Computed values

Task: estimate the r2SCAN result for monoclinic VCr2S4 (#12).
Answer: largest atomic moment 2.62 μB, magnetisation 0.00 T and lead of parallel spins over the best other order -121.4 meV per magnetic atom

Q: What does r2SCAN give for orthorhombic Co2YB6 (#65)?
A: The largest atomic moment is 0.47 μB, the magnetisation is 0.14 T, the size of the spin polarisation at Fermi level is 19 % and the lead of parallel spins over the best other order is 1 meV per magnetic atom.

Task: estimate the r²SCAN+U result for orthorhombic CoSrO2F (#47).
Answer: largest atomic moment 2.39 μB, magnetisation 0.00 T and size of the spin polarisation at Fermi level 0.0 %

Task: estimate the r²SCAN+rVV10 result for trigonal CaBa2 (#164) (remark: the magnetic order is undecided).
Answer: largest atomic moment 0.26 μB, magnetisation 0.08 T, size of the spin polarisation at Fermi level 1 % and lead of parallel spins over the best other order 23 meV per magnetic atom

Task: estimate the r²SCAN+U result for monoclinic Co3NiZnO8 (#8).
Answer: largest atomic moment 2.77 μB, magnetisation 0.00 T and lead of parallel spins over the best other order -26 meV per magnetic atom

Task: estimate the r2SCAN result for tetragonal SnInNi4Mn2 (#141).
Answer: largest atomic moment 3.85 μB, magnetisation 0.98 T, size of the spin polarisation at Fermi level 35 % and lead of parallel spins over the best other order 73 meV per magnetic atom

Task: estimate the r²SCAN+rVV10 result for trigonal TcRuBr6 (#162).
Answer: largest atomic moment 1.92 μB, magnetisation 0.00 T and lead of parallel spins over the best other order -52 meV per magnetic atom

Task: estimate the r²SCAN+U result for orthorhombic NiLaO3 (#62).
Answer: largest atomic moment 1.20 μB, magnetisation 0.20 T, size of the spin polarisation at Fermi level 100 % and lead of parallel spins over the best other order 25 meV per magnetic atom

Q: What does HSE06+D3 give for hexagonal VO (#194)?
A: The largest atomic moment is 2.05 μB and the magnetisation is 0.00 T.

Task: estimate the r2SCAN result for FeGeO3 clinopyroxene (#15).
Answer: largest atomic moment 3.48 μB, magnetisation 0.00 T and lead of parallel spins over the best other order -4 meV per magnetic atom

Task: estimate the r2SCAN result for orthorhombic AlGd2Si2 (#71) (remark: the magnetic order is undecided).
Answer: largest atomic moment 7.15 μB, magnetisation 1.64 T, size of the spin polarisation at Fermi level 42 % and lead of parallel spins over the best other order 3 meV per magnetic atom

Q: What does r²SCAN+U give for Cs2FeF5 (P4/mmm)?
A: The largest atomic moment is 4.05 μB, the magnetisation is 0.00 T and the lead of parallel spins over the best other order is -46.6 meV per magnetic atom.

As measured, Fe3O4 (Fd-3m) has an ordered moment of 3.7 μB (powder, for Fe, 298 K, B (octahedral) site, room temperature uncertain). As measured, Fe3O4 (magnetite, Fd-3m) has a saturation magnetisation of 0.603 T (298 K).
Q: What does r²SCAN+U give for tetragonal Fe3O4 (#141)?
A: The largest atomic moment is 4.00 μB, the magnetisation is 0.91 T and the lead of parallel spins over the best other order is -104 meV per magnetic atom.

Task: estimate the r2SCAN result for monoclinic PdBF7 (#13) (remark: the magnetic order is undecided).
Answer: largest atomic moment 0.26 μB, magnetisation 0.05 T, size of the spin polarisation at Fermi level 67 % and lead of parallel spins over the best other order 0.0 meV per magnetic atom

Task: estimate the r2SCAN result for monoclinic CoBa2SbO6 (#12).
Answer: largest atomic moment 2.89 μB, magnetisation 0.00 T and lead of parallel spins over the best other order -29 meV per magnetic atom

Q: What does r2SCAN give for Li2MnReO6 (R3)?
A: The largest atomic moment is 3.66 μB, the magnetisation is 0.12 T and the lead of parallel spins over the best other order is -15 meV per magnetic atom.